Computed values

Task: estimate the LAK on r2SCAN geometries result for an O atom (bonded to 1 In and 3 Zn; to 2 In and 1 Zn without the defect; 2.15 Å from the defect) at an O vacancy holding one H (charge -1; as H on metal; the missing O was bonded to 2 In and 1 Zn; nearest metals Zn at 1.4 Å, Ga at 1.5 Å, In at 2.4 Å, Zn at 2.9 Å and Zn at 3.5 Å) in a-InGaZnO₄ (cooling rate 3 K/ps) (remark: such values missed their lab check; a learned potential made the glass; metals trap two of the electrons, and in HSE06 such forms are almost never as stable as charge +1).
Answer: ¹⁷O NMR quadrupolar coupling parameter C_Q -4.82 MHz